First-principles data

compound  symmetry  case  expt.  functional  remark  result
C2 Ge2 Pb1 Si3  P3m1, no. 156  at 15 GPa  -  DFT-PBEsol  -  DOS near EF (about ±0.2 eV) 0.201 states/eV per atom
NbMoS4  -  sheet, +1% uniaxial strain in its plane, at right angles to a shortest lattice vector  -  DFT-PBEsol  -  DOS near EF (about ±0.2 eV) 0.478 states/eV per atom; strain energy 0.922 meV per atom; 2D uniaxial stress σ (positive in tension) 1.122 N/m
Fe1 Pd3  Pm-3m, no. 221  keeping the FeCo3 lattice  unstrained Fe1 Pd3 (phase not stated): ordered moment = 3 μB (for Fe)  optB88-vdW  -  DOS near EF (about ±0.2 eV) 0.914 states/eV per atom; Fermi-surface average of vF 3.046 10⁵ m/s; spin polarization near EF -53.12 %; maximum spin magnetic moment on a single atom 2.932 μB
Se4 Ta1 Y1  P-4m2, no. 115  -  -  DFT-PBEsol  doubtful  DOS near EF (about ±0.2 eV) 0.182 states/eV per atom